{"compound": "InGaAsP", "space_group": "R3m", "method": "r2SCAN + spin-orbit coupling", "valence-band spin splitting [meV]": 0.00, "CB spin splitting [meV]": 0.00, "conduction-band spin-splitting coefficient α [eV Å]": 0.33}
{"compound": "BaO₂", "space_group": "C2/c", "method": "r2SCAN + spin-orbit coupling", "valence-band spin splitting [meV]": 0.00, "valence-band spin-splitting coefficient α [eV Å]": 0.00, "CB spin splitting [meV]": 0.00, "conduction-band spin-splitting coefficient α [eV Å]": 0.00}